Simulation summary

compound, symmetry, functional, remark, result
Co2NbIn, P4/mmm, r2SCAN meta-GGA, -, field gradient Vzz (Co) -3.65 ×10²¹ V/m²; field gradient's asymmetry (Co) 0.00; quadrupole coupling size (Co) 37.1 MHz; highest NQR line (Co) 7.95 MHz; field gradient Vzz (Nb) 5.38 ×10²¹ V/m²; field gradient's asymmetry (Nb) 0.00
Cs2Ca3(SO4)4, P21/c, r2SCAN meta-GGA, -, energy of formation -2.29 eV/atom
Cs3BaGe2Cl9, P-3m1, r2SCAN+rVV10, -, nearest neighbours (Ge–Cl) 2.59 Å; nearest neighbours (Ba–Cl) 2.96 Å; nearest neighbours (Cs–Cl) 3.64 Å
Tl2UO2(TeO3)2, P21/c, r2SCAN with spin–orbit coupling, -, valence spin splitting 0.00 meV; valence spin splitting coefficient α 0.00 eV Å; conduction spin splitting 0.00 meV; conduction spin splitting coefficient α 0.00 eV Å
C4H9N3O6, P1, r2SCAN+rVV10, -, "electrons per atom (filled shells, C 2p) 2.3; band centre from the valence band top (filled shells, C 2p) -5.20 eV; electrons per atom (filled shells, H 1s) 0.5; band centre from the valence band top (filled shells, H 1s) -6.33 eV; electrons per atom (filled shells, O 2p) 4.6; band centre from the valence band top (filled shells, O 2p) -3.04 eV"
K2ZrTe3, P21/c, r2SCAN+rVV10, -, "electrons per atom (filled shells, K 3p) 6.0; band centre from the valence band top (filled shells, K 3p) -13.95 eV; electrons per atom (filled shells, Zr 4d) 2.8; electrons per atom (filled shells, Te 5s) 1.8; band centre from the valence band top (filled shells, Te 5s) -10.16 eV; electrons per atom (filled shells, Te 5p) 4.8"
K2Zn(SeO4)2·6H2O, P21/c, r2SCAN meta-GGA, -, r2SCAN gap without the coupling 4.57 eV
Li4ErTm3Te8, R-3m, r2SCAN+rVV10, -, electron density of states mass 1.1 m_e; effective density of conduction states at 300 K 2.7e+19 per cm³; distance to the next conduction band 0.00 eV; hole mass 0.56 m_e; hole density of states mass 1.6 m_e; effective density of valence states at 300 K 5.2e+19 per cm³
AlPS4, C2/m, r2SCAN+rVV10, -, mean electron mass 0.66 m_e
SrCaAu2Zn2, P-3m1, r2SCAN meta-GGA, -, "electrons per atom (filled shells, Au 5d) 9.8; band centre from the Fermi level (filled shells, Au 5d) -4.80 eV; electrons per atom (filled shells, Zn 3d) 10; band centre from the Fermi level (filled shells, Zn 3d) -7.54 eV"
Ru2VIn, P4/mmm, r2SCAN meta-GGA, -, "electrons per atom (filled shells, In 5p) 2.2; band centre from the Fermi level (filled shells, In 5p) -4.25 eV"
Cs2ScU3O12, R-3m, r2SCAN meta-GGA, -, volume 18.6 Å³/atom
Ti6Sn2C, P-3m1, r2SCAN meta-GGA, -, interband ε2 (0.5 eV) 85; interband ε2 (0.75 eV) 44; interband ε2 (1 eV) 39; interband ε2 (1.25 eV) 31; interband ε2 (1.5 eV) 21; interband ε2 (2 eV) 14
Tl3Mn2SnCl9, P-3m1, r2SCAN+U+rVV10, -, net moment 0.00 μB/atom
Co2ZrSi, Cmcm, r2SCAN meta-GGA, -, net moment 0.00 μB/atom
Mo2CoIr5, Amm2, r2SCAN meta-GGA, "metallic, and in good metals electrons carry most of the heat", bulk over shear modulus 1.87; longitudinal sound speed 5.64 km/s; transverse sound speed 3.15 km/s; mean sound speed 3.51 km/s; Debye temperature 433 K; minimum lattice thermal conductivity 1.1 W/(m K)